Calculated properties

SevenNet-0 (machine-learned potential) gives monoclinic GaAl3Se6 [Cm, monoclinic] a K0 of 53 GPa.

LDA predicts that monoclinic PtNi3Ge2Si2 [Pm, monoclinic] (+1% uniaxial deformation along [010], cell otherwise fixed) has a DOS within ~0.4 eV of EF of 0.304 states/eV per atom.

HSE06 gives ScBi2FeO6 [R3] (-1% biaxial strain in the (0001) plane) a largest atomic spin magnetic moment of 4.201 μB.

GW (G0W0@LDA) gives Sr3O2S [P-3m1] a calculated min. direct gap of 4.564 eV.

vdW-DF-cx predicts that ZrVSiGe [Pmm2] has a DOS within ~0.2 eV of EF of 0.852 states/eV per atom.

r2SCAN predicts that MgCuO2 [P-6m2] (remark: doubtful: a missing or small moment may come from starting with too little spin, or none) has a DOS within ~0.2 eV of EF of 0.427 states/eV per atom and an average electron speed at the Fermi level of 2.963 10⁵ m/s.

PBE predicts that monoclinic Sr2NbRuO6 [C2/m, monoclinic] (remark: doubtful: it includes the strain energy of another functional's geometry) has an E_f of -2.44 eV atom⁻¹.

PBE+D3(BJ) predicts that trigonal NbWS3Se [P3m1, trigonal] has a volume of 18.6 A^3/atom.

PBE gives orthorhombic Fe2Co3Ni3 [Pmmm, orthorhombic] ((001) biaxial strain, ε = +1.5%) a DOS within ~0.2 eV of EF of 0.826 states/eV per atom, a spin polarization around the Fermi energy of -61.71 %, a largest atomic spin magnetic moment of 2.753 μB, a ΔE vs. the undeformed cell of 3.855 meV atom⁻¹ and a mean biaxial stress (tension positive) of 3.640 GPa.

PBE+U gives Rb3CrGe2O7 [P63/mmc] a largest atomic spin magnetic moment of 2.910 μB.

PET-MAD-S 1.6 (machine-learned potential) gives TlPbClI2 [P4/mmm] (at 1.5 GPa) a volume of 41.3 A^3/atom.

GFN1-xTB (tight binding) predicts that hexagonal WMoS4 [P-6m2, hexagonal] (-1% [11-20] uniaxial strain) (remark: doubtful: it relaxed to a cell whose proportions differ from the given one's by over 8%) has a lowest zone-center optical phonon frequency (negative if imaginary) of 22.04 cm⁻¹.

MACE-MPA-0 (machine-learned potential) gives trigonal Ga2NAs [P3m1, trigonal] an E_f of -0.13 eV atom⁻¹.

PBEsol predicts that ZrO2 [Pca21] (-3% biaxial strain in the (001) plane) has a longest Zr bond length in the first coordination shell of 2.209 angstrom and an εzz (z normal to the (001) plane) of 2.200 %.

PBE predicts that rhombohedral Mg4CuO5 [R-3m, rhombohedral] has a ρ of 4.136 g/cm3, an average nearest-neighbor distance of 2.123 angstrom, a length of lattice vector a of 3.016 angstrom, a lattice parameter c of 36.81 angstrom and a mean bond length between the Cu site and its 6 nearest neighbours of 2.153 angstrom.

PBE predicts that NbWO4 [Cmmm] has a length of lattice vector a of 7.037 angstrom, a b of 7.101 angstrom, a lattice parameter c of 2.798 angstrom, a ρ of 8.094 g/cm3, an average nearest-neighbor distance of 2.009 angstrom and a shortest W–neighbor distance in the first coordination shell of 1.972 angstrom.

r2SCAN gives a two-dimensional crystal of WPI a calculated band gap Eg of 0.00 eV.

rev-vdW-DF2 gives trigonal PbSi3C3Sn [P3m1, trigonal] an E_f of 0.21 eV atom⁻¹.

PET-OMat-S (machine-learned potential) predicts that hexagonal InGaAlAs3 [P63mc, hexagonal] has a GH of 32.16 GPa, a VRH-averaged elastic modulus E of 81.25 GPa, an elastic stiffness constant C11 of 102.6 GPa, an elastic stiffness constant C12 of 39.94 GPa, an elastic stiffness constant C13 of 27.21 GPa and an elastic stiffness constant C33 of 120.8 GPa.

r2SCAN predicts that trigonal Ca3HfTi2O9 [P-3m1, trigonal] has a hole conductivity effective mass (directional harmonic mean) of 1.286 m_e.

PBEsol gives cubic TiGe [F-43m, cubic] an energy relative to the P63/mmc phase of 632.2 meV atom⁻¹.

r2SCAN gives rhombohedral Li2TiMoO6 [R3, rhombohedral] (cell parameters taken from Li2SnMoO6) a calculated min. direct gap of 3.070 eV.

optB88-vdW gives tetragonal Sr2TiSnO6 [I4/m, tetragonal] ((001) biaxial strain, ε = +1.2%) a volume of 13.2 A^3/atom.

SevenNet-l3i5 (machine-learned potential) gives hexagonal SiPb [P63/mmc, hexagonal] an elastic stiffness constant C44 of 24.39 GPa, a Poisson's ratio from the Hill-averaged bulk and shear moduli of 0.399, a speed of sound (longitudinal, polycrystalline) of 2.655 km s⁻¹, a S-wave velocity of the polycrystalline material of 1.089 km s⁻¹ and a Debye temperature from elastic constants of 122.1 K.